Simulation summary

[binary-encounter-Bethe (BEB) theory on Hartree-Fock orbitals with an ωB97M-V threshold] gaseous MoCl4(OH), name: tetrachloro(hydroxo)molybdenum (remark: not checked against measurements; its ionization threshold is unsure): total electron-impact ionization cross section at 10 eV = 0.0311 Å², total electron-impact ionization cross section at 12 eV = 0.171 Å², total electron-impact ionization cross section at 15 eV = 1.55 Å²
[binary-encounter-Bethe (BEB) theory on G0W0 levels//ωB97X-D3(BJ)] gaseous RhCl(CO), name: carbonylchlororhodium (remark: not checked against measurements; a ground state's spin is unsure): total electron-impact ionization cross section at 10 eV = 0.0323 Å², total electron-impact ionization cross section at 12 eV = 0.727 Å², total electron-impact ionization cross section at 15 eV = 2.44 Å², total electron-impact ionization cross section at 20 eV = 5.01 Å², total electron-impact ionization cross section at 30 eV = 8.70 Å², total electron-impact ionization cross section at 50 eV = 11.7 Å²
[binary-encounter-Bethe (BEB) theory on G0W0 levels//ωB97X-D3(BJ)] gaseous InH3(NMe3), name: trihydrido(trimethylamine)indium (remark: not checked against measurements): total electron-impact ionization cross section at 10 eV = 0.117 Å², total electron-impact ionization cross section at 12 eV = 1.07 Å², total electron-impact ionization cross section at 15 eV = 2.70 Å², total electron-impact ionization cross section at 20 eV = 6.33 Å², total electron-impact ionization cross section at 30 eV = 11.7 Å², total electron-impact ionization cross section at 50 eV = 16.1 Å²
[binary-encounter-Bethe (BEB) theory on G0W0 levels//ωB97X-D3(BJ)] gaseous AuMe3, name: trimethylgold (remark: not checked against measurements): total electron-impact ionization cross section at 10 eV = 0.277 Å², total electron-impact ionization cross section at 12 eV = 0.912 Å², total electron-impact ionization cross section at 15 eV = 2.85 Å², total electron-impact ionization cross section at 20 eV = 6.79 Å², total electron-impact ionization cross section at 30 eV = 12.1 Å², total electron-impact ionization cross section at 50 eV = 16.2 Å²
[binary-encounter-Bethe (BEB) theory on G0W0 levels//ωB97X-D3(BJ)] gaseous AsEt3, name: triethylarsine (remark: not checked against measurements): total electron-impact ionization cross section at 10 eV = 0.398 Å², total electron-impact ionization cross section at 12 eV = 1.34 Å², total electron-impact ionization cross section at 15 eV = 3.78 Å², total electron-impact ionization cross section at 20 eV = 9.13 Å², total electron-impact ionization cross section at 30 eV = 16.6 Å², total electron-impact ionization cross section at 50 eV = 22.2 Å²
[binary-encounter-Bethe (BEB) theory on Hartree-Fock orbitals with an ωB97M-V threshold] gaseous NbPhCl4, name: tetrachloro(phenyl)niobium (remark: not checked against measurements): total electron-impact ionization cross section at 10 eV = 0.165 Å², total electron-impact ionization cross section at 12 eV = 0.841 Å², total electron-impact ionization cross section at 15 eV = 3.29 Å², total electron-impact ionization cross section at 20 eV = 9.59 Å², total electron-impact ionization cross section at 30 eV = 18.4 Å², total electron-impact ionization cross section at 50 eV = 25.8 Å²
[binary-encounter-Bethe (BEB) theory on G0W0 levels//ωB97X-D3(BJ)] gaseous Sc(iPr)Cl2, name: dichloro(isopropyl)scandium (remark: not checked against measurements): total electron-impact ionization cross section at 10 eV = 0.156 Å², total electron-impact ionization cross section at 12 eV = 0.662 Å², total electron-impact ionization cross section at 15 eV = 3.23 Å², total electron-impact ionization cross section at 20 eV = 7.87 Å², total electron-impact ionization cross section at 30 eV = 14.1 Å², total electron-impact ionization cross section at 50 eV = 18.8 Å²
[binary-encounter-Bethe (BEB) theory on G0W0 levels//ωB97X-D3(BJ)] gaseous ReI3, name: rhenium triiodide (remark: not checked against measurements): total electron-impact ionization cross section at 10 eV = 0.528 Å², total electron-impact ionization cross section at 12 eV = 2.81 Å², total electron-impact ionization cross section at 15 eV = 7.35 Å², total electron-impact ionization cross section at 20 eV = 13.0 Å², total electron-impact ionization cross section at 30 eV = 19.3 Å², total electron-impact ionization cross section at 50 eV = 22.6 Å²
[binary-encounter-Bethe (BEB) theory on G0W0 levels//ωB97X-D3(BJ)] gaseous TaS2, name: tantalum disulfide (remark: not checked against measurements): total electron-impact ionization cross section at 10 eV = 0.401 Å², total electron-impact ionization cross section at 12 eV = 2.13 Å², total electron-impact ionization cross section at 15 eV = 5.01 Å², total electron-impact ionization cross section at 20 eV = 8.44 Å², total electron-impact ionization cross section at 30 eV = 12.4 Å², total electron-impact ionization cross section at 50 eV = 14.4 Å²
[binary-encounter-Bethe (BEB) theory on G0W0 levels//ωB97X-D3(BJ)] gaseous Ti(SiH3)(OMe)3, name: trimethoxo(silyl)titanium (remark: not checked against measurements): total electron-impact ionization cross section at 10 eV = 0.272 Å², total electron-impact ionization cross section at 12 eV = 1.16 Å², total electron-impact ionization cross section at 15 eV = 3.66 Å², total electron-impact ionization cross section at 20 eV = 8.73 Å², total electron-impact ionization cross section at 30 eV = 16.0 Å², total electron-impact ionization cross section at 50 eV = 21.9 Å²
[binary-encounter-Bethe (BEB) theory on G0W0 levels//ωB97X-D3(BJ)] gaseous Al(allyl), name: (allyl)aluminium (remark: not checked against measurements): total electron-impact ionization cross section at 10 eV = 0.969 Å², total electron-impact ionization cross section at 12 eV = 2.03 Å², total electron-impact ionization cross section at 15 eV = 3.66 Å², total electron-impact ionization cross section at 20 eV = 6.39 Å², total electron-impact ionization cross section at 30 eV = 9.85 Å², total electron-impact ionization cross section at 50 eV = 12.0 Å²
[binary-encounter-Bethe (BEB) theory on G0W0 levels//ωB97X-D3(BJ)] gaseous ScPhCl2, name: dichloro(phenyl)scandium (remark: not checked against measurements): total electron-impact ionization cross section at 10 eV = 0.0729 Å², total electron-impact ionization cross section at 12 eV = 1.08 Å², total electron-impact ionization cross section at 15 eV = 4.36 Å², total electron-impact ionization cross section at 20 eV = 9.89 Å², total electron-impact ionization cross section at 30 eV = 17.4 Å², total electron-impact ionization cross section at 50 eV = 23.2 Å²
[binary-encounter-Bethe (BEB) theory on G0W0 levels//ωB97X-D3(BJ)] gaseous NEt3, name: triethylamine (remark: not checked against measurements): total electron-impact ionization cross section at 10 eV = 0.293 Å², total electron-impact ionization cross section at 12 eV = 0.627 Å², total electron-impact ionization cross section at 15 eV = 2.48 Å², total electron-impact ionization cross section at 20 eV = 7.04 Å², total electron-impact ionization cross section at 30 eV = 13.8 Å², total electron-impact ionization cross section at 50 eV = 19.3 Å²
[binary-encounter-Bethe (BEB) theory on Hartree-Fock orbitals with an ωB97M-V threshold] gaseous RuO2I, name: iododioxoruthenium (remark: not checked against measurements; Hartree-Fock's electronic state differs from DFT's, so it's rougher): total electron-impact ionization cross section at 10 eV = 0.0101 Å²
[binary-encounter-Bethe (BEB) theory on G0W0 levels//ωB97X-D3(BJ)] gaseous GaMeF, name: fluoro(methyl)gallium (remark: not checked against measurements): total electron-impact ionization cross section at 10 eV = 0.157 Å², total electron-impact ionization cross section at 12 eV = 0.361 Å², total electron-impact ionization cross section at 15 eV = 0.901 Å², total electron-impact ionization cross section at 20 eV = 2.48 Å², total electron-impact ionization cross section at 30 eV = 4.72 Å², total electron-impact ionization cross section at 50 eV = 6.79 Å²
[binary-encounter-Bethe (BEB) theory on G0W0 levels//ωB97X-D3(BJ)] gaseous PH(OMe), name: hydrido(methoxo)phosphorus (remark: not checked against measurements): total electron-impact ionization cross section at 10 eV = 0.203 Å², total electron-impact ionization cross section at 12 eV = 0.594 Å², total electron-impact ionization cross section at 15 eV = 1.50 Å², total electron-impact ionization cross section at 20 eV = 3.31 Å², total electron-impact ionization cross section at 30 eV = 6.06 Å², total electron-impact ionization cross section at 50 eV = 8.26 Å²
[binary-encounter-Bethe (BEB) theory on G0W0 levels//ωB97X-D3(BJ)] gaseous [AlI3]2, name: aluminium triiodide dimer (remark: not checked against measurements): total electron-impact ionization cross section at 10 eV = 0.219 Å², total electron-impact ionization cross section at 12 eV = 4.02 Å², total electron-impact ionization cross section at 15 eV = 11.7 Å², total electron-impact ionization cross section at 20 eV = 21.7 Å², total electron-impact ionization cross section at 30 eV = 32.8 Å², total electron-impact ionization cross section at 50 eV = 38.2 Å²
[binary-encounter-Bethe (BEB) theory on G0W0 levels//ωB97X-D3(BJ)] gaseous InMe2(OtBu), name: (tert-butoxo)dimethylindium (remark: not checked against measurements): total electron-impact ionization cross section at 10 eV = 0.204 Å², total electron-impact ionization cross section at 12 eV = 0.956 Å², total electron-impact ionization cross section at 15 eV = 3.37 Å², total electron-impact ionization cross section at 20 eV = 8.93 Å², total electron-impact ionization cross section at 30 eV = 16.8 Å², total electron-impact ionization cross section at 50 eV = 23.4 Å²
[binary-encounter-Bethe (BEB) theory on G0W0 levels//ωB97X-D3(BJ)] gaseous La(vinyl)3, name: trivinyllanthanum (remark: not checked against measurements): total electron-impact ionization cross section at 10 eV = 0.726 Å², total electron-impact ionization cross section at 12 eV = 2.68 Å², total electron-impact ionization cross section at 15 eV = 5.62 Å², total electron-impact ionization cross section at 20 eV = 10.5 Å², total electron-impact ionization cross section at 30 eV = 17.1 Å², total electron-impact ionization cross section at 50 eV = 22.1 Å²
[binary-encounter-Bethe (BEB) theory on G0W0 levels//ωB97X-D3(BJ)] gaseous MoO2(OH), name: hydroxodioxomolybdenum (remark: not checked against measurements): total electron-impact ionization cross section at 10 eV = 0.0432 Å², total electron-impact ionization cross section at 12 eV = 0.197 Å², total electron-impact ionization cross section at 15 eV = 1.05 Å², total electron-impact ionization cross section at 20 eV = 3.07 Å², total electron-impact ionization cross section at 30 eV = 5.92 Å², total electron-impact ionization cross section at 50 eV = 8.58 Å²
[binary-encounter-Bethe (BEB) theory on Hartree-Fock orbitals with an ωB97M-V threshold] gaseous SiH2=NH, name: silanimine (remark: not checked against measurements): total electron-impact ionization cross section at 10 eV = 0.0141 Å², total electron-impact ionization cross section at 12 eV = 0.486 Å², total electron-impact ionization cross section at 15 eV = 1.27 Å²